DFT results

* Ni2Ge (P63/mmc), (10-12) surface, no spin: r2SCAN surface energy σ 1.57 J/m²
* triclinic MnGa2 (P-1, #2), (111) surface: r2SCAN surface energy σ 1.10 J/m²
* hexagonal ScCuSi (P-62m, #189), (11-20) surface: r2SCAN surface energy σ 1.86 J/m²
* monoclinic Zn2Sn2As3P (C2, #5), (201) surface: r²SCAN+rVV10 surface energy σ 0.92 J/m²
* hexagonal Cu2ZrSn (P63/mmc, #194), (11-20) surface: r2SCAN surface energy σ 1.46 J/m²
* HfTa2B4 (Immm), (107) surface: r2SCAN surface energy σ 3.68 J/m²
* tetragonal BeZnSi2P4 (I-42m, #121), (102) surface: r2SCAN surface energy σ 1.04 J/m²
* Heusler Fe2MnAl (Fm-3m, #225), (111) surface: r2SCAN surface energy σ 2.23 J/m²
* monoclinic KBi5S8 (Cm, #8), (40-1) surface: r2SCAN surface energy σ 0.23 J/m²
* trigonal CdSb2O6 (P-31m, #162), (0001) surface: r2SCAN (remark: may be polar) surface energy σ 1.74 J/m²
* monoclinic Ag2BeSiS4 (Pc, #7), (032) surface: r2SCAN (remark: perhaps lowered by a distortion) surface energy σ 0.36 J/m²
* tetragonal EuCoGe3 (I4mm, #107), (101) surface: r2SCAN surface energy σ 1.14 J/m²
* tetragonal Ta2Si (I4/mcm, #140), (110) surface: r2SCAN surface energy σ 3.06 J/m²
* MgZrN2 (I41/amd), (100) surface: r2SCAN surface energy σ 1.31 J/m²
* tetragonal CaNiIn5 (P4/mmm, #123), (113) surface, spin-unpolarized: r2SCAN surface energy σ 0.68 J/m²
* spinel MgAl2S4, (311) surface: r2SCAN surface energy σ 0.70 J/m²
* orthorhombic Sr3InP3 (Pnma, #62), (001) surface: r2SCAN surface energy σ 0.56 J/m²
* monoclinic AlNbO4, (001) surface: r2SCAN surface energy σ 0.89 J/m²
* rhombohedral Ag6MgF12 (R-3, #148), (10-11) surface: r2SCAN surface energy σ 0.38 J/m²
* LiMgH3 (R3c), (01-12) surface: r2SCAN surface energy σ 0.73 J/m²
* orthorhombic TaCoB2 (Pnma, #62), (210) surface, spin-unpolarized: r2SCAN surface energy σ 2.88 J/m²
* orthorhombic Ca(N3)2 (Fddd, #70), (001) surface: r2SCAN surface energy σ 0.33 J/m²
* Sc2SiSe (I41/amd), (100) surface: r²SCAN+rVV10 surface energy σ 0.89 J/m²
* orthorhombic MnFe (Pmma, #51), (011) surface: r2SCAN (remark: perhaps lowered by a distortion) surface energy σ 1.74 J/m²
* MnNiAl2 (P4/mmm), (110) surface: r2SCAN surface energy σ 1.76 J/m²
* Ca3(AsO4)2 (R-3m), (11-26) surface: r²SCAN+rVV10 surface energy σ 1.00 J/m²
* Hf6Co23 (Fm-3m), (311) surface: r2SCAN surface energy σ 2.62 J/m²
* monoclinic Pt6Si5 (P21/m, #11), (20-1) surface: r2SCAN surface energy σ 1.67 J/m²
* cubic InGa7As8 (F-43m, #216), (331) surface: r2SCAN (remark: may be polar) surface energy σ 0.87 J/m²
* orthorhombic Co2Ge (Pnma, #62), (210) surface: r2SCAN surface energy σ 1.41 J/m²
* monoclinic La2Rh2Sn (C2/c, #15), (101) surface: r2SCAN surface energy σ 0.93 J/m²
* tetragonal Co5SiB2 (I4/mcm, #140), (111) surface: r2SCAN surface energy σ 2.53 J/m²